Si2Cl6 adsorbed on silicon-terminated NbSi2(10-12) after deposition of 3.9 at./nm² of silicon (surface cell area 1.53 nm²) was studied in RPBE//rev-vdW-DF2 (remark: the same calculation in rev-vdW-DF2 missed its lab check on clean surfaces; the search may have missed a lower arrangement of the layer), where its adsorption energy ΔE_ads (exothermic negative) equals 0.51 eV and its E_ads − E_ads(clean surface), positive if weaker equals 0.08 eV.
Within HISS, Li incorporated on the Al sublattice in w-AlN (spin-polarized, total moment 3 μB at charge state +1 and 2 μB at charge state 0, not the lowest-energy structure but a metastable one at charge state 0) (remark: the spin is unsure; such values missed their lab check) is found to have an emission linewidth at 0 K for electron capture by the +1 charge state of 0.59 eV.
Within TASK, an O-vacancy–2H complex near the interface of an amorphous Al2O3 overlayer on monolayer WSe2 (1.7 Å from interface 1 on the amorphous Al2O3 side) (remark: one site in one model; includes a wider rearrangement of the stack; the same calculation in HSE06 missed its lab check) is found to have a thermodynamic charge transition level ε(+2/0) relative to the valence band maximum of monolayer WSe2 of 0.47 eV.
K dissolved in PtAl2 (Fm-3m, cubic) (chemical potentials bounded by the elemental phases or spontaneous vacancy formation, competing compounds not considered) was studied in RPBE on r²SCAN geometries (remark: the same calculation in r2SCAN missed its lab check; this route is in doubt), where its Q (V_Al mechanism, equilibrium, Pt-rich, from the most stable site) equals 0.81 eV and its Al-rich equilibrium activation enthalpy of diffusion via V_Al, with its most stable site as the zero of energy equals 3.10 eV.